{"compound": "non-crystalline InGaZnO4 formed by cooling at 3 kelvin per picosecond", "system": "O atom (bonded to 1 In and 2 Ga; 3.18 Å from the defect) at interstitial H (charge +1; as a hydroxyl; nearest metals Ga at 2.3 Å, Ga at 2.6 Å, In at 2.8 Å, In at 3.1 Å and In at 3.1 Å)", "method": "HSE06 on r2SCAN geometries", "remark": "such values missed their lab check; a learned potential made the glass", "¹⁷O quadrupole coupling constant (C_Q) [MHz]": 3.89}